Calculations on the (11-20) surface of TlNiGaF6 (P312) (7.8 Å film) with r²SCAN+rVV10 yield an electron affinity of 4.17 eV.

With PBEsol, we obtain for the (001) surface of NiSrSi (No. 198) (9.4 Å thick) a work function of 3.25 eV.